- amorphous In-Ga-Zn oxide (In:Ga:Zn = 2:1:3), O atom (neighbours Zn at 1.89 Å (which has 5 O), Ga at 1.92 Å (4 O), Zn at 1.97 Å (4 O), In at 2.45 Å (6 O); 3.93 Å from the defect) at an O vacancy (charge +2; the missing O was bonded to 2 In, 1 Ga and 1 Zn; nearest metals In at 2.2 Å, Ga at 2.3 Å, In at 2.3 Å, Zn at 2.9 Å and Zn at 3.4 Å): DFT (r2SCAN) (remark: not checked against measurements; a learned potential made the glass; includes a lasting rearrangement of the glass; without the cell's charged background, about 0.2 eV higher per unit of positive charge; with the core hole its sign may differ) initial-state O 1s core-level binding energy shift relative to the O average in the defect-free film 0.14 eV, defect-induced initial-state shift in the O 1s binding energy of the same atom 0.41 eV
- Pd5HgP (P4/mmm), r2SCAN structure: r2SCAN with spin–orbit coupling + Boltzmann transport with a constant mean free path (remark: the same calculation in r2SCAN missed its lab check; the mean Hall coefficient's sign depends on the scattering that is assumed) ordinary low-field Hall coefficient RH for B ∥ a at 295 K (negative for electrons) 1.53 ×10⁻¹⁰ m³/C, ordinary weak-field Hall coefficient at 295 K with the field along the c axis (negative for electron-like carriers) 0.783 ×10⁻¹⁰ m³/C, ordinary Hall effect (OHE) coefficient averaged over orientations at 295 K (weak field, negative for electrons) 1.28 ×10⁻¹⁰ m³/C
- c-indium sesquioxide, substitutional sulfur on the oxygen site (S_O), charge 0, atom: O with 4 In at 2.11 to 2.25 Å, 4.3 Å from the defect: r2SCAN ΔSCF (remark: such values missed their lab check) binding-energy shift of the O 1s photoemission peak from its position in the defect-free material 0.25 eV, initial-state component of the oxygen 1s XPS chemical shift, referenced to the defect-free host 0.21 eV, screening contribution to the O 1s binding-energy shift with respect to the pristine crystal 0.04 eV
- gaseous AgS⁺, triplet, cation of: silver monosulfide: PBE0-D3(BJ)//ωB97X-D3(BJ) (remark: the singlet is spin-contaminated, so the true gap is probably about twice this) S–T gap E_singlet − E_triplet (without ZPVE) 0.40 eV
- HBr adsorbed on fluorinated α-Al2O3(0001), with 15.3 bridging F per nm², coverage 0.73 per nm², intact: ωB97M-V//r2SCAN+rVV10 (remark: not checked against measurements) ΔE_ads (negative means binding) -0.16 eV
- HF adsorbed on hydroxylated m-HfO2(-111), 2.3 terminal + 2.3 bridging OH nm⁻², molecularly adsorbed at 0.76 per nm²: r2SCAN+rVV10 (remark: at best metastable, as a reacted form is lower in r2SCAN+rVV10) adsorption-induced deformation energy of the surface 0.18 eV, energy cost of distorting the adsorbate from its free geometry to its adsorbed geometry 0.13 eV, adsorbate-slab interaction energy, excluding deformation energies -1.08 eV, nonlocal correlation contribution to the adsorption energy (dispersion) -0.12 eV, zero-point energy change upon adsorption (ΔZPE) 0.06 eV, maximum harmonic frequency of the adsorbate 2757 1/cm
- (O2)_i in amorphous In–Ga–Zn–O (In:Ga:Zn = 1:1:2), site: beside a void, form at q = 0: triplet O2, metal bonds: none on either O: hybrid DFT (HSE06) (remark: a learned potential made the glass; not checked against measurements, and a related check on crystals missed; one site in one model; includes a lasting rearrangement of the glass) effective correlation energy U_eff -0.39 eV
- cluster of 6 Mo atoms on freestanding single-layer MoS2 with one S vacancy per 16 top-layer S sites, lowest-energy geometry found, no chemical reaction with the support: r2SCAN+rVV10 (remark: this method missed its lab check; each separated part has a vacancy of its own; the program warned about an electronic state) Eb/n relative to isolated adatoms (positive = attractive) 0.11 eV, E_detach (one atom to an isolated adatom) 0.19 eV
- alpha-quartz SiO2 (P3221), Al on Si's site, charge 0, spin 1/2, about C1 symmetry, nucleus: O with 1 Si at 1.67 Å and 1 Al at 1.83 Å, with the most spin: DD-PBE0 on HSE06 geometries (remark: HSE06, which gave the structure, may spread the hole too far) ¹⁷O Fermi contact term -61.1 MHz, A_dip(¹⁷O) (A∥ = A_iso + 2A_dip) -131 MHz, ¹⁷O quadrupole coupling constant -14.6 MHz, N↑ − N↓ in the atom's Voronoi cell 0.868 electrons
- Al0.75Sc0.25N:Ga (8.33 cat%), layered hexagonal structure with the layers fixed flat, wz (0001) in-plane lattice, ε∥ = +1%, 1 SQS, Al32Sc12Ga4N48: r2SCAN+rVV10 (remark: not checked against measurements) a 3.256 Å, c-axis length 4.461 Å
- gas-phase dissociation HfPhCl3 → HfPhCl2 + Cl: r2SCAN-D4//ωB97X-D3(BJ) (remark: not checked against measurements) bond dissociation energy (BDE) at 0 K 5.40 eV
- diamond cubic elemental silicon (Fd-3m), zinc–zinc defect pair (Zn_Si–Zn_Si), charge 0, spin 1, about D3d symmetry, nucleus: Si with 4 Si at 2.34 to 2.36 Å, 2.34 Å from the atom with the most spin, mean of 12 alike: DD-PBE0 on HSE06 geometries (remark: the ground state is unsure; probably depends on the cell's size; the isotropic part lacks core polarization) ²⁹Si isotropic hyperfine coupling constant 1.32 MHz, silicon-29 dipolar hyperfine coupling constant (A∥ − A_iso)/2 -1.01 MHz
- gas-phase dissociative ionization e⁻ + Hf(MeCp)2(OMe) → Hf(MeCp)2 + OCH3⁺ (rearranged) + 2 e⁻: PBE0-D3(BJ)//ωB97X-D3(BJ) (remark: not checked against measurements; a ground state's spin is unsure) thermodynamic threshold energy at 0 K 12.24 eV
- amorphous InGaZnO4, Ga atom (neighbours O at 1.82, 1.86 and 1.90 Å; H at 1.60 Å; nearest metal In at 3.17 Å; 1.6 Å from the defect) at an O vacancy holding one H (charge 0; as H on metal; the missing O was bonded to 1 In, 1 Ga and 1 Zn; nearest metals Ga at 1.8 Å, In at 2.0 Å, Zn at 2.5 Å, Zn at 2.8 Å and Ga at 3.6 Å): HSE06 on r2SCAN geometries (remark: a learned potential made the glass; it may ionize in a larger cell; this form is never the stable one in HSE06) s-projected atomic spin population (PAW sphere) -0.004 electrons, np↑ − np↓ within the atomic PAW sphere 0.004 electrons, atomic d spin population ρd within the PAW radius 0.010 electrons
- cyclo[CH2CH2CH2CH2CH] adsorbate on Al-terminated CuAl2(001) in the θ phase: r2SCAN+rVV10//rev-vdW-DF2 (remark: the same calculation in rev-vdW-DF2 missed its lab check) formation energy (reference species: CH4(g), H2(g)) 3.97 eV
- ZnTe (zinc telluride) (F-43m), Zn-site Na at the (111) ISF, charge state -1: DFT (r2SCAN) Bader charge on Na at the site closest to the fault plane 0.81 e, shortest interatomic distance from Na at the site adjacent to the fault plane (closest site) 2.875 Å, Bader charge on Na in the bulk-like region far from the fault 0.80 e, shortest bond length of Na in the bulk-like region away from the fault 2.863 Å
- clean Co(0001), F atom (in F5Mo; bonded to Mo, and to Co of the surface; one of 2 alike) of the adsorbed product of the step MoF6 → MoF5* + F*, adsorption density 1.19 nm⁻²: r2SCAN on r2SCAN+rVV10 geometries (remark: the product may have lower forms) atoms-in-molecules (AIM) charge on F in the ground state -0.67 e, atoms-in-molecules (AIM) charge on F with the core vacancy present and its charge counted -0.02 e, Bader electrons gained by the adsorbate upon core-hole creation (overestimates the charge transfer) 0.61
- gaseous Hf(NEt2)2, name: bis(diethylamido)hafnium: ωB97X-D3(BJ) ZPE 7.595 eV
- SiBrI2* → SiI2* + Br* on Si-terminated TiSi(210) (b < c < a): harmonic transition-state theory on rev-vdW-DF2 (remark: this method missed its lab check on barriers; no saddle was found on the path) lg(k_fwd/s⁻¹) at 200 °C 12.5, lg(k_fwd/s⁻¹) at 300 °C 12.7, lg(k_fwd/s⁻¹) at 400 °C 12.8
- conversion of Al(iPr2AMD)I2* to AlI2* and iPr2AMD* on CoAl(110) with both Al and Co in the terminating layer, iPr-amd: N,N'-diisopropylacetamidinate: harmonic transition-state theory on optB88-vdW//rev-vdW-DF2 (remark: the same calculation in rev-vdW-DF2 missed its lab check on barriers; only an estimate, as no saddle converged; further bonds break past the saddle) log10 of the reactive uptake coefficient per gas-surface collision at T = 300 °C -8.4
- thermal ALD of Ru on Ru(0001) using RuF5 and SiH4, doses: 10 Pa for 2 s then 100 Pa for 10 s, with 5 s purges: a mean-field microkinetic model on r2SCAN+rVV10//rev-vdW-DF2 (worse than guessing on published processes) (remark: this model missed its lab check; some by-products' volatility is assumed; self-limited growth, with solid RuSi favoured) net number of Ru atoms deposited per unit area per cycle at 100 °C 2.0 atoms/nm²
- clean (010)-oriented NiSi surface (Pnma convention, b shorter than a and c), W atom (in Cl3OW; bonded to O and 3 Cl, and to Si of the surface) of reacted WOCl4 (split into Cl3OW (on Ni and Si) and Cl (on Si)), adsorption density 0.89 nm⁻²: r2SCAN+rVV10 (remark: the thin slab distorts; the surface is metastable, as it has a lower form; other products may be lower) d(W–O) 1.87 Å, minimum W–Cl bond length 2.25 Å, longest W–Cl bond length 2.42 Å, adsorbate–substrate bond distance d(W–Si) 2.43 Å, vertical offset Δz from the highest non-H atom of the pre-adsorption surface 2.0 Å
- diamond (carbon), lithium substitutional (Li_C), charge state +1, 2 unpaired electrons, off-center Li, free-carrier scattering neglected, defect concentration 1 × 10²⁰ cm⁻³: r2SCAN + T-matrix and Boltzmann transport (remark: this method missed its lab check on dopants that give free carriers; leaves out scattering by the defect's spin or reorientation; rough, as an atom is too loosely held to be harmonic) mean inverse phonon lifetime at 4 THz from defect-induced force-constant changes alone 140 ns⁻¹, mean inverse phonon lifetime at 6 THz from defect-induced force-constant changes alone 4.1 ns⁻¹, mean inverse phonon lifetime at 8 THz from defect-induced force-constant changes alone 21 ns⁻¹, mean inverse phonon lifetime at 12 THz from defect-induced force-constant changes alone 180 ns⁻¹, mean inverse phonon lifetime at 16 THz from defect-induced force-constant changes alone 140 ns⁻¹, mean inverse phonon lifetime at 24 THz from defect-induced force-constant changes alone 120 ns⁻¹
- rutile TiO2 with 1 Mg for Ti and 1 O vacancy in 8 formula units, lowest arrangement found, (110) film at +2% biaxial strain, space group P1, the ideal rutile cell's axes a ≤ b, single domain at 0 K and fixed strain: r2SCAN+rVV10 with PBEsol's Born charges and ε∞ (remark: this method missed its lab check; for one orientation of the dopants; the cell is polar, so this may be a frozen ferroelectric's response; undoped rutile TiO2 comes out much too soft) minimum principal static relative permittivity 47.7, intermediate principal component of the diagonalized static dielectric tensor 61.2, largest eigenvalue of the static dielectric tensor 215